Calculated properties

tetragonal Ta-Cu compound Ta3Cu in P4/mmm, tetragonal was studied in DFT-r2SCAN, where its lattice constant a equals 3.295 angstrom, its c lattice constant equals 6.071 angstrom, its mass density equals 15.28 g/cm3 and its nearest-neighbor distance averaged over all atoms equals 2.766 angstrom.
tetragonal beryllium silver titanium sulfide (BeAg2TiS4) in I-42m, tetragonal was studied in DFT-HSE06, where its lattice constant a equals 5.259 angstrom, its c lattice constant equals 11.75 angstrom, its mass density equals 4.095 g/cm3, its nearest-neighbor distance averaged over all atoms equals 2.260 angstrom, its shortest Ti–X distance (X in the first shell) equals 2.281 angstrom and its longest center-to-vertex distance in the Ti coordination polyhedron equals 2.281 angstrom.
Within DFT-r2SCAN, Ta2Nb2Pt in Cm (+1.2% uniaxial strain along [010]) is found to have a lattice constant a of 10.06 angstrom, a b lattice parameter of 3.441 angstrom, a c lattice constant of 7.115 angstrom, a mass density of 14.14 g/cm3, a nearest-neighbor distance averaged over all atoms of 2.812 angstrom and a shortest Pt–X distance (X in the first shell) of 2.836 angstrom.
monoclinic yttrium copper sulfide (YCuS2) in P2/m, monoclinic was studied in DFT-r2SCAN, where its lattice constant a equals 6.159 angstrom, its b lattice parameter equals 3.906 angstrom, its c lattice constant equals 6.793 angstrom, its mass density equals 4.402 g/cm3, its nearest-neighbor distance averaged over all atoms equals 2.423 angstrom and its lattice parameter β (conventional cell) equals 90.41 °.
Within DFT-r2SCAN, tetragonal Al3NAs2 in I-4m2, tetragonal is found to have a lattice constant a of 3.728 angstrom, a c lattice constant of 15.30 angstrom, a mass density of 3.825 g/cm3, a nearest-neighbor distance averaged over all atoms of 2.214 angstrom, a shortest Al–X distance (X in the first shell) of 2.039 angstrom and a longest center-to-vertex distance in the Al coordination polyhedron of 2.388 angstrom.
Within r2SCAN+D3(BJ), monoclinic cadmium mercury oxide (CdHg3O4) in Pm, monoclinic (+2% (010) biaxial strain) is found to have a lattice constant a of 3.545 angstrom, a b lattice parameter of 5.115 angstrom, a c lattice constant of 6.977 angstrom, a mass density of 10.40 g/cm3 and a lattice strain Δd/d0 of the (010) planes of -2.419 %.
Cs3RbS2 in P-4m2 (at 1 GPa) was studied in DFT-r2SCAN, where its lattice constant a equals 5.603 angstrom, its c lattice constant equals 7.920 angstrom, its mass density equals 3.662 g/cm3, its nearest-neighbor distance averaged over all atoms equals 3.421 angstrom, its shortest Cs–X distance (X in the first shell) equals 3.401 angstrom and its longest center-to-vertex distance in the Cs coordination polyhedron equals 3.460 angstrom.
Within DFT-r2SCAN, tetragonal Ga4BP5 in I-4m2, tetragonal is found to have a lattice constant a of 3.706 angstrom, a c lattice constant of 26.79 angstrom, a mass density of 4.014 g/cm3 and a nearest-neighbor distance averaged over all atoms of 2.268 angstrom.
Within DFT-r2SCAN, cubic gallium aluminum antimonide (Ga3AlSb4) in P-43m, cubic (under an applied pressure of 4 GPa) is found to have a lattice constant a of 6.017 angstrom, a mass density of 5.512 g/cm3, a nearest-neighbor distance averaged over all atoms of 2.604 angstrom, a shortest Al–X distance (X in the first shell) of 2.613 angstrom, a longest center-to-vertex distance in the Al coordination polyhedron of 2.613 angstrom and a volume strain εV of -6.236 %.
Within DFT-r2SCAN, BaHOBr in P63mc is found to have a lattice constant a of 4.478 angstrom, a c lattice constant of 10.96 angstrom, a mass density of 4.085 g/cm3 and a nearest-neighbor distance averaged over all atoms of 1.926 angstrom.
tetragonal Pt-Au-Zn compound Pt3AuZn2 in P4/mmm, tetragonal was studied in DFT-r2SCAN, where its lattice constant a equals 2.857 angstrom, its c lattice constant equals 10.94 angstrom, its mass density equals 16.97 g/cm3, its nearest-neighbor distance averaged over all atoms equals 2.670 angstrom and its average distance from Pt to its 12 nearest neighbors equals 2.769 angstrom.
Within DFT-r2SCAN, orthorhombic Ca-Mg-Au-Al compound CaMgAuAl in Cmc21, orthorhombic is found to have a lattice constant a of 4.410 angstrom, a b lattice parameter of 10.44 angstrom, a c lattice constant of 7.583 angstrom, a mass density of 5.485 g/cm3 and a nearest-neighbor distance averaged over all atoms of 2.744 angstrom.